Calculated properties

polar orthorhombic HfO2 [Pca2_1, orthorhombic], N-on-O substitution (NO), 3-fold Hf-coordinated O site, mean distance 2.10 Å, total magnetic moment 1 μB for q = +2 and 0 μB for q = +1, metastable configuration for q = +2 / HSE06 (remark: such barriers missed their lab check, and real ones can be far lower) / classical capture barrier from the configuration-coordinate curves (electron capture at charge +2) 2.24 eV / Marcus capture barrier (electron capture at charge +2) 1.79 eV / Marcus capture barrier (hole capture at charge +1) 0.00 eV
V_Se with an added Cl in the near-interface region of amorphous HfO2 on a WSe2 monolayer, located in the single layer of WSe2, 1.6 Å off interface #1 / TASK (remark: one site in one model; shallow levels aren't counted; its depth differs with its charge) / stable charge with the Fermi level at the VBM of monolayer WSe2 1 e / stable charge with the Fermi level at the CBM of monolayer WSe2 -2 e
breakdown of CH3C(O)2CHC(C)O already adsorbed on rhodium (100) into CH3C(O)2CHCO* and adsorbed C / optB88-vdW//rev-vdW-DF2 (remark: not checked against measurements) / reaction energy (each species adsorbed separately) -1.00 eV
ordinary As-As bond with 2 additional hydrogen atoms close to the interface between an Al2O3 overlayer and As-terminated In0.5Ga0.5As(001), In0.5Ga0.5As side of interface 2 with Al2O3 (lower In0.5Ga0.5As(001) face, As-terminated), distance 1.2 Å / HISS (remark: one site in one model; one charge is only metastable; the passivant doesn't stay bonded at the defect; includes a wider rearrangement of the stack; its depth differs with its charge; the same calculation in HSE06 missed its lab check) / transition level above valence band of In0.5Ga0.5As (+2/+1) -0.43 eV / transition level above valence band of In0.5Ga0.5As (+2/0) -0.41 eV
monoclinic Ga2O3, O–Ge defect pair (O(i)–Ge(Ga)), charge 0, spin 1/2, on the Ga site with 4 O at a mean 1.84 Å, about C1 symmetry, nucleus: O with 3 Ga at 1.86 to 1.95 Å and 1 O at 2.00 Å, 2.0 Å from the atom with the most spin / HSE06 (remark: this charge is never the stable one) / net p spin on the atom (in its PAW sphere) 0.284 electrons
4H-SiC [P6_3mc, hexagonal], Ti–Mg defect pair (TiSi–MgSi), 4H polytype, charge -1, C1 symmetry, local vibrational mode: the highest of 4, mostly of atoms other than the defect's Mg, in a phonon gap / RPBE at r²SCAN's lattice (remark: its lab check passed, but had no case like this) / harmonic wavenumber 693 cm-1
titanium silicide (TiSi2) [Cmcm, orthorhombic], freestanding 4.28-nm-thick (010)-oriented thin film, slab of 31 atomic layers cleaved to leave Si 1.99 Å above the underlying Ti plane on each face / RPBE on rescaled r²SCAN geometries / density of states at the Fermi level 0.346 states/(eV atom)
Sn substituting for Ti in amorphous TiB2, arithmetic mean over sites / PBEsol on r²SCAN geometries (remark: not checked against measurements; a learned potential made the glass) / substitution energy (against bulk Sn and bulk Ti) 4.13 eV
interstitial O near the interface of amorphous HfO2 on amorphous Al2O3, 5.8 Å into the amorphous HfO2 from interface 1, bonded to 3 Hf + 1 O at charge +2, bonded to 4 Hf at charge -2 / TASK (remark: one site in one model; a metastable level in HSE06; the glass itself may hold the carrier; includes a wider rearrangement of the stack; the defect moves or rebonds away from this site; not converged with the cell's size; its depth differs with its charge; the same calculation in HSE06 missed its lab check) / transition level above valence band of amorphous HfO2 (0/-1) 0.58 eV / transition level above valence band of amorphous HfO2 (-1/-2) 0.27 eV
carbon at the symmetric [-111] tilt boundary Σ13 (431) of bcc tungsten, at interstitial sites, 0.98 atoms nm⁻² of solute / PBEsol + SOC + Landauer transport (remark: the same calculation in r2SCAN missed its lab check on pure metals' clean boundaries; the functionals differ widely on the added resistance; may not be converged) / specific resistance added to the clean boundary's 0.010 fΩ m² / specific resistance 1.56 fΩ m² / mean electron reflection probability 54.5 % / Landauer conductance per area 0.3496 ×10¹⁵ S/m²
reaction Al(hfac)Cl2* → AlCl2* + hfac* on Al/Cu-terminated θ-CuAl2(101), hfac: hexafluoroacetylacetonate / harmonic transition-state theory on optB88-vdW//rev-vdW-DF2 (remark: the same calculation in rev-vdW-DF2 missed its lab check on barriers; DFT didn't follow the whole path) / log10 of the reaction probability per collision from the gas (300 °C) 0.0
H-covered Ge(001)-2×1, reaction H(g) + H* → H2(g) (abstraction by a radical) at a surface Sn atom next to Ge, 2.56 nm² cell / HSE06-D3(BJ)//r²SCAN+rVV10 with a CCSD(T) cluster correction (remark: not checked against measurements) / reaction energy (from the separated reactants to the separated products) -1.77 eV / reaction energy (from the separated reactants to the adsorbed products, before desorption) -1.79 eV / desorption energy of the gaseous product 0.02 eV